Within transition-state theory on r2SCAN+rVV10, the reaction O-[C5H13O2Si]* + MoO2Cl2 → O-MoO2Cl* + [C5H13O2Si]Cl at a full inhibitor layer of trimethoxy(propyl)silane (bound by Si(nPr)(OMe)3 + H* → SiC5H13O2* + CH4O; 0.7 per nm²) on methylated amorphous SiO2 (a model of SiOCH), with 2.8 Si-CH3 and 1.4 OH per nm² (1.45 nm² cell, gas at 10 Pa) (remark: not checked against measurements; one patch of a glass that a learned potential made; the slab may have a lower form; with estimated vibrations) is found to have a log10 of the net rate per site in s⁻¹ at 250 °C, for this reaction in the absence of competing ones of -9.3, a log10 of the net rate per site in s⁻¹ at 400 °C, for this reaction in the absence of competing ones of -7.3 and a log10 of the net rate per site in s⁻¹ at 550 °C, for this reaction in the absence of competing ones of -5.9.